BEEF-vdW run on Hf2SiZn [P21/m, #11], (100) facet, 9.9 Å thick film finished: density of states N(E) averaged over approximately E_F ± 0.2 eV = 0.763 states/eV per atom
r²SCAN+SOC run on Al3CuPd4 [P4/mmm, #123], (110) facet, 10.7 Å thick film (remark: doubtful) finished: density of states N(E) averaged over approximately E_F ± 0.2 eV = 0.295 states/eV per atom
LDA run on Bi2Mg4N [I4/mmm, #139], (100) facet, 10.9 Å thick film finished: density of states N(E) averaged over approximately E_F ± 0.2 eV = 0.386 states/eV per atom
HSE06 run on Ag4Ba3Sn2 [C2/m, #12], (010) facet, 4.8 Å thick film finished: density of states N(E) averaged over approximately E_F ± 0.2 eV = 0.507 states/eV per atom